## Mo2NiPt [#10]
PBE results
ΔHf: 0.02 eV/atom

## Cs5Fe3O6 [#122]
PBE+U results
ΔHf: -1.55 eV/atom

## O6TiZr2 [#164]
r2SCAN results
remark: doubtful: it includes the strain energy of another functional's geometry
ΔHf: -3.51 eV/atom

## LaLuY2O6 [P3m1]
WC results
remark: doubtful: it includes the strain energy of another functional's geometry
ΔHf: -3.55 eV/atom